Computed values

Formula & Case & Theory & Result \\
\hline
the reactant complex of the gas-phase oxidative addition Rh(hfac)(CO) + SiH2Cl2 → RhH(SiHCl2)(hfac)(CO) & singlet; hfac: hexafluoroacetylacetonate & ωB97X-D3(BJ) & length of the Si–H bond that is cleaved in the reaction 1.47 Å; Si-H Mayer bond order (bond broken by the reaction) 0.96; Rh-Si bond distance (bond that forms during the reaction) 2.29 Å; MBO(Rh–Si) for the bond formed during the reaction 0.89; Rh-H bond distance (bond that forms during the reaction) 3.18 Å; MBO(Rh–H) for the bond formed during the reaction 0.00 \\
second transition state in the aqueous oxidation of the Si-H bond of SiH2(GeH3)-H (a cluster model of SiGe) by peracetic acid with HF & 3 further explicit waters, etchant at 1 mol/L, its parts already together, multistep oxidation; at this point: H-O forms, Si-H breaks and O-O breaks & B3LYP-D4/C-PCM & d(Si–H) for the bond to the leaving group 1.554 Å; modulus of the imaginary frequency ω$_i$ 587 cm⁻¹ \\
intermediate in the aqueous cleavage of the Si-H bond of Si(SiH3)3-H (a cluster model of silicon) by HF2⁻ & 2 further explicit waters, etchant at 1 mol/L, associative path; at this point: adduct & B3LYP-D4/C-PCM & d(Si–H) for the bond to the leaving group 1.492 Å; silicon–fluorine distance in the new bond 1.908 Å; angle between the newly formed bond and the leaving-group bond 86 degrees \\
the transition state of the gas-phase ligand exchange SiH(N(CH3)2)3 + SiH2Cl2 → SiCl(N(CH3)2)3 + SiH3Cl & singlet path & ωB97X-D3(BJ) & breaking Si–H bond length 1.87 Å; bond order (Mayer) of the Si–H bond undergoing cleavage 0.28; breaking Si–Cl bond length 2.36 Å; bond order (Mayer) of the Si–Cl bond undergoing cleavage 0.61; length of the forming Si–Cl bond 2.78 Å; BO_Mayer(Si–Cl) of the forming bond 0.35 \\
the second transition state in the aqueous cleavage of the Si-H bond of SiH(CH3)2-H (a cluster model of hydrogen-rich SiC or SiCO) by OH⁻ & 3 further explicit waters, etchant at 1 mol/L, associative path; at this point: Si-H breaks & B3LYP-D4/C-PCM & d(Si–H) for the bond to the leaving group 2.250 Å; modulus of the imaginary frequency ω$_i$ 206 cm⁻¹ \\
transition state for the gas-phase protolysis reaction SiH$_2$IN(CH$_3$)$_2$ + HI → SiHI$_2$N(CH$_3$)$_2$ + H$_2$ & singlet reaction channel & ωB97X-D3(BJ) & breaking Si–H bond length 1.76 Å; bond order (Mayer) of the Si–H bond undergoing cleavage 0.34; breaking H–I bond length 2.16 Å; bond order (Mayer) of the H–I bond undergoing cleavage 0.20; length of the forming Si–I bond 2.91 Å; BO_Mayer(Si–I) of the forming bond 0.60 \\
third transition state in the aqueous cleavage of the Si-H bond of Si(SiH3)2(OH)-H (a cluster model of silicon) by OH⁻ with N(CH3)4⁺ & 3 further explicit waters, etchant at 1 mol/L, its parts already together, associative path; at this point: H transfer & B3LYP-D4/C-PCM & d(Si–H) for the bond to the leaving group 3.380 Å; modulus of the imaginary frequency ω$_i$ 629 cm⁻¹ \\
reaction of gaseous SiH$_2$(CH$_3$)(N(CH$_3$)$_2$) with SiH$_4$ to give SiH$_3$N(CH$_3$)$_2$ and SiH$_3$CH$_3$ & - & ωB97X-D3(BJ) & Si-H bond length in the first product (bond formed by the reaction) 1.49 Å; Mayer bond order (MBO) of the newly formed Si–H bond in the first product 0.95; q_Si (Hirshfeld, product 1) 0.34 e; d(Si–C) of the new bond in the second product 1.87 Å; Si-C Mayer BO (bond formed, product 2) 1.10; q(Si) (Hirshfeld, second product) 0.31 e \\
second transition state in the aqueous oxidation of the Si-H bond of Si(GeH3)3-H (a cluster model of SiGe) by H2O2 with NH3 & 3 further explicit waters, etchant at 1 mol/L, its parts already together, multistep oxidation; at this point: H-O forms, Si-H breaks, O-O breaks and H transfer & B3LYP-D4/C-PCM & d(Si–H) for the bond to the leaving group 1.584 Å; modulus of the imaginary frequency ω$_i$ 680 cm⁻¹ \\
first transition state in the aqueous oxidation of the Si-H bond of Si-H on the dimer of a nine-atom cage cut from Si(100) and capped with H (a cluster model of silicon) by H2O2 with F⁻ & 3 further explicit waters, etchant at 1 mol/L, its parts already together, multistep oxidation; at this point: Si-O forms and 2 H transfers & B3LYP-D4/C-PCM & d(Si–H) for the bond to the leaving group 1.487 Å; modulus of the imaginary frequency ω$_i$ 162 cm⁻¹; length of the forming Si–O bond 2.364 Å; angle between the incoming and leaving groups at the reaction center 73 degrees \\
intermediate in the aqueous cleavage of the Si-H bond of SiH2(OH)-H by HF2⁻ & 3 further explicit waters, etchant at 1 mol/L, associative path; at this point: adduct & B3LYP-D4/C-PCM & d(Si–H) for the bond to the leaving group 1.486 Å; silicon–fluorine distance in the new bond 1.759 Å; angle between the newly formed bond and the leaving-group bond 91 degrees \\
the gas-phase protolysis SiH2(CH3)2 + H2 → SiH3CH3 + CH4 & - & ωB97X-D3(BJ) & Si-H bond length in the first product (bond formed by the reaction) 1.49 Å; Mayer bond order (MBO) of the newly formed Si–H bond in the first product 0.95; q_Si (Hirshfeld, product 1) 0.31 e; d(H–C) of the new bond in the second product 1.10 Å; H-C Mayer BO (bond formed, product 2) 1.00 \\